clean Cu(111) surface versus an a-TiO2 surface with 4.1 OH groups per nm², initial uptake of HfCl4 after the inhibitor butylphosphonic acid (100 Pa; a full layer wherever it stays), precursor at 10 Pa | transition-state theory on optB88-vdW//r2SCAN+rVV10 (no better than guessing on published processes) (remark: r2SCAN+rVV10 missed its lab check on sticking probabilities; first steps on ideal surfaces, not a film's selectivity; one patch of a glass that a learned potential made; the limits are for a further step that takes 1 s or no time; this approach missed its lab check on selectivity; uptake on Cu(111) is rough; uptake on TiO2 may be too high) | lower limit of the common logarithm of the Cu(111)-to-TiO2 uptake-rate ratio at 150 °C -17.3 | lower limit of the common logarithm of the Cu(111)-to-TiO2 uptake-rate ratio at 250 °C -17.3 | lower limit of the common logarithm of the Cu(111)-to-TiO2 uptake-rate ratio at 350 °C -17.2 | upper limit of the common logarithm of the uptake rate on Cu(111) divided by that on TiO2, 150 °C -11.5 | upper limit of the common logarithm of the uptake rate on Cu(111) divided by that on TiO2, 250 °C -10.0 | upper limit of the common logarithm of the uptake rate on Cu(111) divided by that on TiO2, 350 °C -9.0